r2SCAN meta-GGA predicts that triclinic Mo2K2O7 (space group No. 2) has a frequency of the strongest IR mode of 669 cm⁻¹, an absolute infrared intensity of the most intense band of 2287 km/mol, a total infrared intensity of 7113 km/mol and a highest polar longitudinal optical phonon frequency of 957 cm⁻¹.
r2SCAN+rVV10 and HSE06 gives triclinic Gd2NBr3 (space group No. 2) a frequency of the strongest IR mode of 406 cm⁻¹, an absolute infrared intensity of the most intense band of 1165 km/mol, a total infrared intensity of 3193 km/mol and a highest polar longitudinal optical phonon frequency of 601 cm⁻¹.
r2SCAN+U and HSE06 predicts that monoclinic FeLi3K2O4 (space group No. 14) has a frequency of the strongest IR mode of 530 cm⁻¹, an absolute infrared intensity of the most intense band of 621 km/mol, a total infrared intensity of 4429 km/mol and a highest polar longitudinal optical phonon frequency of 705 cm⁻¹.
r2SCAN and HSE06 gives monoclinic CuCa2F8 (space group No. 12) a frequency of the strongest IR mode of 297 cm⁻¹, an absolute infrared intensity of the most intense band of 568 km/mol, a total infrared intensity of 2715 km/mol and a highest polar longitudinal optical phonon frequency of 721 cm⁻¹.
r2SCAN meta-GGA gives monoclinic InN3O9 (space group No. 9) a frequency of the strongest IR mode of 1422 cm⁻¹, an absolute infrared intensity of the most intense band of 1245 km/mol, a total infrared intensity of 7059 km/mol and a highest polar longitudinal optical phonon frequency of 1550 cm⁻¹.
r2SCAN meta-GGA gives orthorhombic HfInAgS4 (space group No. 74) a frequency of the strongest IR mode of 179 cm⁻¹, an absolute infrared intensity of the most intense band of 694 km/mol, a total infrared intensity of 3284 km/mol and a highest polar longitudinal optical phonon frequency of 348 cm⁻¹.
r2SCAN+rVV10 and HSE06 gives orthorhombic CrBa2S4 (space group No. 62) a frequency of the strongest IR mode of 449 cm⁻¹, an absolute infrared intensity of the most intense band of 703 km/mol, a total infrared intensity of 2683 km/mol and a highest polar longitudinal optical phonon frequency of 487 cm⁻¹.
r2SCAN meta-GGA predicts that orthorhombic SnAg2BaS4 (space group No. 23) has a frequency of the strongest IR mode of 176 cm⁻¹, an absolute infrared intensity of the most intense band of 315 km/mol, a total infrared intensity of 1945 km/mol and a highest polar longitudinal optical phonon frequency of 368 cm⁻¹.
r2SCAN+rVV10 and r2SCAN predicts that MgIn2Te2Se2 (space group C2) has a frequency of the strongest IR mode of 268 cm⁻¹, an absolute infrared intensity of the most intense band of 271 km/mol, a total infrared intensity of 1370 km/mol and a highest polar longitudinal optical phonon frequency of 287 cm⁻¹.
r2SCAN meta-GGA predicts that NaLa2(CO3)3F (space group P-6m2) has a frequency of the strongest IR mode of 1381 cm⁻¹, an absolute infrared intensity of the most intense band of 5821 km/mol, a total infrared intensity of 12205 km/mol and a highest polar longitudinal optical phonon frequency of 1568 cm⁻¹.
r2SCAN meta-GGA gives monoclinic Ti2K2O5 (space group No. 12) a frequency of the strongest IR mode of 468 cm⁻¹, an absolute infrared intensity of the most intense band of 2243 km/mol, a total infrared intensity of 8378 km/mol and a highest polar longitudinal optical phonon frequency of 937 cm⁻¹.
r2SCAN+U and HSE06 predicts that GeVF5 (space group C2/c) has a frequency of the strongest IR mode of 490 cm⁻¹, an absolute infrared intensity of the most intense band of 733 km/mol, a total infrared intensity of 3309 km/mol and a highest polar longitudinal optical phonon frequency of 669 cm⁻¹.
r2SCAN+rVV10 and r2SCAN predicts that HfS2 (space group R-3m) has a frequency of the strongest IR mode of 156 cm⁻¹, an absolute infrared intensity of the most intense band of 1757 km/mol, a total infrared intensity of 1834 km/mol and a highest polar longitudinal optical phonon frequency of 328 cm⁻¹.
r2SCAN meta-GGA gives monoclinic CaSr2TeO6 (space group No. 14) a frequency of the strongest IR mode of 636 cm⁻¹, an absolute infrared intensity of the most intense band of 759 km/mol, a total infrared intensity of 6481 km/mol and a highest polar longitudinal optical phonon frequency of 735 cm⁻¹.
r2SCAN+U and HSE06 gives rhombohedral VCaO2 (space group No. 166) a frequency of the strongest IR mode of 424 cm⁻¹, an absolute infrared intensity of the most intense band of 1463 km/mol, a total infrared intensity of 2285 km/mol and a highest polar longitudinal optical phonon frequency of 605 cm⁻¹.
r2SCAN+rVV10 and r2SCAN gives monoclinic C6H3KN2O4 (space group No. 9) a frequency of the strongest IR mode of 354 cm⁻¹, an absolute infrared intensity of the most intense band of 2618 km/mol, a total infrared intensity of 15299 km/mol and a highest polar longitudinal optical phonon frequency of 3210 cm⁻¹.